First-principles data

Q: What does DFT-r2SCAN give for SbAlO3 (Pm-3m)?
A: The formation energy is -1.98 eV/atom.

Task: estimate the r²SCAN+SOC result for Y₂TeS (R3m) (remark: doubtful: it includes the strain energy of another functional's geometry).
Answer: formation energy -1.96 eV/atom

Task: estimate the PBEsol+D3 result for CsLiTe (P6̄m2).
Answer: hole mass (harmonic mean over directions) 0.813 m_e

Task: estimate the MACE-MPA-0 (machine-learned potential) result for La₆Pb₃O₂ (I4/mmm) (same cell size and shape as La₆Sn₃O₂).
Answer: lowest optical phonon at the zone centre (negative if imaginary) 32.18 cm⁻¹